Calculated properties

When a boron substitutional neighboring a phosphorus substitutional in Si is calculated with HSE06 (remark: shallow levels aren't counted), the q (only stable state) is 0 e.
When Ti on In's site in bixbyite In2O3 (Ia-3) is calculated with HSE06 (remark: shallow levels aren't counted), the q (only stable state) is 1 e.
When an interstitial hydrogen atom neighboring an interstitial hydrogen atom in CuAu-type InGaAs$_{2}$ (compositionally ordered alloy) is calculated with HSE06 (remark: shallow levels aren't counted), the q (only stable state) is 0 e.
When a substitutional nitrogen impurity at the phosphorus site neighboring a substitutional silicon impurity at the indium site in InP is calculated with HSE06 (remark: shallow levels aren't counted), the q (only stable state) is 1 e.
We ran HSE06 on an antimony substitutional in Ge (remark: shallow levels aren't counted) and found that its q (only stable state) is 1 e.
We ran HSE06 on a substitutional zinc impurity at the gallium site neighboring an interstitial lithium atom in GaN (remark: shallow levels aren't counted) and found that its q (only stable state) is 0 e.
We ran HSE06 on a substitutional fluorine impurity at the oxygen site neighboring a substitutional lithium impurity at the magnesium site in MgO (remark: shallow levels aren't counted) and found that its q (only stable state) is 0 e.
We ran HSE06 on Ta on Mo's site in 2H-MoS2 (P63/mmc) (remark: shallow levels aren't counted) and found that its q (only stable state) is -1 e.